First-principles data

Formula & Symmetry & Functional & Remark & Mixing energy relative to In$_{2}$AsP and In$_{2}$SbP in the P3m1 structure [meV per atom] \\
\hline
In$_{6}$SbAs$_{2}$P$_{3}$ & P31m, No. 157 & PBE+D3 & doubtful: it includes the strain energy of another functional's geometry & -1.056 \\